DFT results

(011) Y$_3$SbTe$_2$ surface (Immm, #71), top layer a half layer of Y, then Te, Y and Sb by r²SCAN+rVV10 => electron work function 2.57 eV
In$_6$PtGe$_2$O$_9$ (Fm$\bar{3}$m, #225), $\mathrm{Pt_{In}}$ center by r²SCAN with HSE06 band edges => number of unpaired spins in charge state -2 1, number of unpaired spins in charge state -3 0.00
RuPS (P2$_1$/c, #14) by r²SCAN with HSE06 band edges => p-type limit of E$_F$ − E$_V$ 0.54 eV, n-type pinning energy below the conduction band minimum 0.17 eV
holmium aluminium borate (R32, #155), $\mathrm{Si_{Al}}$ center by r²SCAN with HSE06 band edges (remark: 4f levels left out) => charge-state transition level (0/+) referenced to the VBM 6.31 eV, charge-state transition level (0/+) under the CBM 1.22 eV, charge-state transition level (−/0) referenced to the VBM 6.61 eV, charge-state transition level (−/0) under the CBM 0.91 eV
dibarium magnesium disilicate (C2/c, #15), $\mathrm{Al_{Mg}}$ center, in the growth that favours it most by r²SCAN with HSE06 band edges => formation energy for E$_F$ in the middle of the band gap -1.22 eV
(102) Cd$_2$SeS surface (I$\bar{4}$2d, #122), top layer Cd$_2$SeS, then Cd$_2$SeS, from the bulk band edges by HSE06 => E$_{vac}$ − E$_{VBM}$ 6.45 eV
SnGeO$_4$ (Cmmm, #65), $\mathrm{Al_{Ge}}$ center by r²SCAN with HSE06 band edges (remark: further charges may be stable) => charge-state transition level (−/0) referenced to the VBM 0.91 eV, charge-state transition level (−/0) under the CBM 2.06 eV
sapphire (aluminium oxide), $\mathrm{V_{Al}}$–$\mathrm{Ca_{Al}}$ complex by r²SCAN (remark: Ca_Al–v_Al can rearrange into a lower defect; v_Al can rearrange into a lower defect) => pairing energy (isolated defects minus complex) for $\mathrm{Ca_{Al}}^{-}$ + $\mathrm{V_{Al}}^{-}$ ⇌ ($\mathrm{Ca_{Al}}$–$\mathrm{V_{Al}}$)$^{2-}$ 0.32 eV, pairing energy (isolated defects minus complex) for $\mathrm{Ca_{Al}}^{-}$ + $\mathrm{V_{Al}}^{2-}$ ⇌ ($\mathrm{Ca_{Al}}$–$\mathrm{V_{Al}}$)$^{3-}$ -0.02 eV
Ba3Sn2P4 (P21/c), interstitial H, in the growth that favours it most by r²SCAN+rVV10 with HSE06 band edges => defect formation energy of the +1 charge state for E$_F$ at the valence band edge 0.02 eV, defect formation energy of the -1 charge state for E$_F$ at the valence band edge 2.23 eV
HgS0.119Te0.881 (P3221), random alloy by r²SCAN+rVV10 => volume per atom 30.1 A^3/atom
KNa2P3O9 (P-1), interstitial H, in the growth that favours it most by r²SCAN with HSE06 band edges => formation energy for E$_F$ in the middle of the band gap 1.62 eV
Sn$_3$In$_4$O$_{12}$ (P1, #1), $\mathrm{Cr_{Sn}}$ center, site 1a at 0.4 0.69 0.86 by r²SCAN with HSE06 band edges => number of unpaired spins in charge state +2 0.00, number of unpaired spins in charge state +1 1, number of unpaired spins in charge state 0 2, number of unpaired spins in charge state -1 3
ZnMnAl4Se8 (P-4), (001) surface, ending in half a plane of Al over 2 Se and MnAl, from the bulk band edges by HSE06 => E$_{vac}$ − E$_{VBM}$ 7.74 eV
Ba2Mg3AgGe4 (P-4m2), neutral Ag vacancy, Ag-rich by r²SCAN => unrelaxed formation energy E$_f$ 1.70 eV, change in total magnetization 0.0 μ_B
titanium(III) chloride (C2/c, #15) by r²SCAN+U+rVV10 => E_above_hull 0.0 meV per atom, density 2.66 g/cc; vs expt.: TiCl3 (hexagonal): density 2.64 g/cm³ (298 K)
Ag$_{0.267}$Pb$_{0.733}$Se (Fm$\bar{3}$m, #225), substitutionally disordered alloy by r²SCAN+rVV10 => mean nearest-neighbor Pb–Se bond distance 3.02 Å, mean nearest-neighbor Ag–Se bond distance 2.89 Å